First-principles data

crystal; symmetry; system; method; remark; result
orthorhombic BeSiN2; -; mobile holes (h⁺); PBEsol on HSE06 bands; Along at least one direction, the mobility isn't converged; "transport effective mass along the a axis at 300 K 2.6 m_0; m*_cond ∥ b at T = 300 K 2.1 m_0; m*_cond (∥ c, 300 K) 0.95 m_0"
cristobalite-like GeSe2; I-42d; electrons as charge carriers; PBEsol on HSE06 bands + SOC; -; "transport effective mass along the a axis at 300 K 0.76 m_0; m*_cond (∥ c, 300 K) 0.58 m_0"
chalcopyrite ZnSiP2; -; electrons as charge carriers; PBEsol on HSE06 bands; -; "transport effective mass along the a axis at 300 K 0.28 m_0; m*_cond (∥ c, 300 K) 0.87 m_0"
2H delafossite AgAlO2; -; electrons as charge carriers; PBEsol on HSE06 bands; -; "transport effective mass along the a axis at 300 K 1.1 m_0; m*_cond (∥ c, 300 K) 0.27 m_0"